Crystal & System & Method & Average Bader charge per Mg atom [e] & Average Bader charge per Hf atom [e] & Average Bader charge per Zr atom [e] & Average Bader charge per O atom [e] \\
\hline
monoclinic (P21/c) Hf0.5Zr0.5O2 with Mg on 3.12% of the cation sites and compensating vacancies on 1.56% of the O sites & clamped to the polar phase's (001) plane at +1% biaxial strain, in its own lowest orientation, one quasi-random Zr16Hf15MgO63 cell & r2SCAN+rVV10 & 1.77 & 2.72 & 2.68 & -1.36 \\